Calculated properties

FePd2Cu (space group P4/mmm, no. 123), V_Pd⁰ center, simulation box of 32 atoms by HISS -> density of states within about 0.4 eV of the Fermi level 0.240 states/eV per atom, spin polarisation near the Fermi level -27.35 %, net spin moment of the cell 30.29 μB, largest spin moment on one atom 3.533 μB
Co5NiCu2 (space group Pmm2, no. 25) by HSE06 -> density of states within about 0.4 eV of the Fermi level 0.319 states/eV per atom, spin polarisation near the Fermi level -30.67 %, largest spin moment on one atom 2.044 μB